CdNiO₂ (space group R-3m, rhombohedral), Vac_{O}⁰ center, 32-atom cell, chemical potentials of the pure elements; PBE; defect formation enthalpy ΔHf: 2.56 eV
V2AlC MAX phase (space group P63/mmc), neutral C-on-Al antisite, 32-atom cell, from the pure elements; PBEsol; defect formation enthalpy ΔHf: 4.24 eV
AlCuTi₂ (space group P4/mmm, tetragonal), Vac_{Cu}⁰ center, 32-atom cell, chemical potentials of the pure elements; r2SCAN (remark: doubtful: it includes the strain energy of another functional's geometry); defect formation enthalpy ΔHf: 1.72 eV
Ba5Si3 (space group P4/ncc), neutral N interstitial, 32-atom cell, Si-rich; PBE (remark: doubtful: it includes the strain energy of another functional's geometry); defect formation enthalpy ΔHf: -1.29 eV
AlGa₄N₄P (space group R3m, rhombohedral), Vac_{N}⁰ center (site 2 of 4), 30-atom cell, chemical potentials of the pure elements; PET-OMat-S (machine-learned potential); defect formation enthalpy ΔHf: 2.97 eV
ordered Sc₀.₆Al₀.₄N (space group C2/m, monoclinic), Vac_{N}⁰ center (site 1 of 3), 30-atom cell, chemical potentials of the pure elements; LDA (remark: doubtful: it includes the strain energy of another functional's geometry); defect formation enthalpy ΔHf: 4.08 eV
ordered Si₀.₅Sn₀.₅ (space group Cm, monoclinic), Vac_{Sn}⁰ center (site 5 of 5), tin-rich, 30 atoms/cell; PET-OMAD-S (machine-learned potential); defect formation enthalpy ΔHf: -0.05 eV
Hf3Ge2 (space group P4/mbm), neutral Hf vacancy (6-fold site), 30-atom cell, Ge-rich; PBEsol; defect formation enthalpy ΔHf: 2.13 eV
ordered Ta₀.₇₅Nb₀.₂₅N (space group Cmm2, orthorhombic), Vac_{Nb}⁰ center, 32-atom cell, chemical potentials of the pure elements; SevenNet-l3i5+D3(BJ) (machine-learned potential); defect formation enthalpy ΔHf: 3.55 eV
ordered Sn₀.₅Si₀.₅C (space group P-4m2, tetragonal), Vac_{Si}⁰ center, 32-atom cell, chemical potentials of the pure elements; PET-OMat-S (machine-learned potential); defect formation enthalpy ΔHf: 7.31 eV
Al₂Ga₃InSb₆ (space group Cm, monoclinic), Sb_{Ga}⁰ center (site 2 of 2), 36-atom cell, chemical potentials of the pure elements; MACE-MPA-0 (machine-learned potential); defect formation enthalpy ΔHf: 1.04 eV
NaH (space group I4/mmm), neutral O interstitial, under +1% of biaxial strain in the (001) plane, 32-atom cell, H-rich; PBEsol (remark: doubtful: it includes the strain energy of another functional's geometry); defect formation enthalpy ΔHf: -3.45 eV